Calculated properties

B2 MnPd in Pm-3m, no. 221, (001) biaxial strain, ε$_{∥}$ = +2.4%, ε$_{⊥}$ = 0 | PET-OMat-S (machine-learned potential) (remark: not the ground state) | strain energy per atom 13.01 meV atom⁻¹ | average in-plane normal stress (+ tensile, − compressive) 5.502 GPa
Rh$_{4}$Sb$_{4}$SeS$_{3}$ in R3, no. 146, under biaxial strain of +1.5% in the (0001) plane | SevenNet-l3i5 (machine-learned potential) | strain energy per atom 3.586 meV atom⁻¹ | average in-plane normal stress (+ tensile, − compressive) 2.006 GPa
Ba$_{2}$ZnSeO$_{6}$ in Fm-3m, no. 225, ε_[001] = +2.4%, uniaxial | DFT-PBEsol | strain energy per atom 1.285 meV atom⁻¹ | axial stress under uniaxial loading (tensile positive) 1.640 GPa
CaZn in Cmcm, no. 63, shear strain of +1.2% between the [100] and [010] directions | PET-OMat-S (machine-learned potential) | strain energy per atom 0.213 meV atom⁻¹ | shear stress τ 0.213 GPa
HfSi$_{5}$N$_{8}$ in I-4, no. 82, under biaxial strain of +3% in the (001) plane | DFT-r2SCAN | strain energy per atom 18.20 meV atom⁻¹ | average in-plane normal stress (+ tensile, − compressive) 9.611 GPa
Zn$_{5}$HgSe$_{3}$Te$_{3}$ in P3m1, no. 156, shear strain of +4.5% between the [11-20] and [1-100] directions | Stillinger-Weber (force field) | strain energy per atom 4.670 meV atom⁻¹ | shear stress τ 1.269 GPa
YAlCl$_{6}$ in C2, no. 5, under biaxial strain of -2% in the (001) plane | PET-OMat-S+D3(BJ) (machine-learned potential) | strain energy per atom 4.141 meV atom⁻¹ | average in-plane normal stress (+ tensile, − compressive) -1.316 GPa
Cd$_{3}$Hg$_{2}$S$_{3}$Te$_{2}$ in I-4m2, no. 119, ε_[001] = +2.4%, uniaxial | Stillinger-Weber (force field) | strain energy per atom 2.486 meV atom⁻¹ | axial stress under uniaxial loading (tensile positive) 1.185 GPa